We ran DFT-r2SCAN on Ag dopant at the fcc-Cu Σ17[001](410) STGB (preferred segregation site, areal solute density 1/0.79 nm⁻²) and found that its distance between the silver solute and its closest copper neighbor is 2.65 angstrom, its QTAIM charge of the Ag solute is -0.02 e and its atomic volume of the Ag solute (Voronoi) is 15.2 Å3.